crystal & symmetry & system & theory & result \\
\hline
VWS2Te2 & P3m1, No. 156 & Br_Te (next to 3 W), 25% Br doping & vdW-DF & DOS within ~0.4 eV of E$_{F}$ 0.537 states/eV per atom; spin polarization around the Fermi energy -14.80 %; total spin magnetic moment of the cell 1.335 μ_B; highest spin magnetic moment among all atomic sites 0.652 μ_B \\
monoclinic ScAlN$_{2}$ & C2/m & - & PW91 & calculated bandgap 0.77 eV \\
RuCoAl2 & Fm-3m & (110) surface, 8.2 Å film & DFT (PBEsol) & DOS within ~0.2 eV of E$_{F}$ 0.925 states/eV per atom \\
monoclinic Ta$_{7}$NbC$_{2}$N$_{2}$ & Pm & - & PET-OMat-S (machine-learned potential) & aggregate shear-wave velocity V$_{S}$ 2.717 km/s; Θ$_{D}$ (elastic) 377.4 K \\